ferroelectric LiNbO3 in R3c
functional: GLLB-SC
calculated bandgap energy: 6.02 eV
experimental value: band gap 4.19 eV (ultraviolet reflectivity)

Zn<sub>5</sub>S<sub>4</sub>Se (010) in Cm, 5.7 Å film
functional: PBEsol
average nearest-neighbour interatomic distance: 2.281 Å
distance between the top and bottom atomic planes of the slab: 4.311 Å
minimum atomic pair distance r<sub>min</sub>: 2.244 Å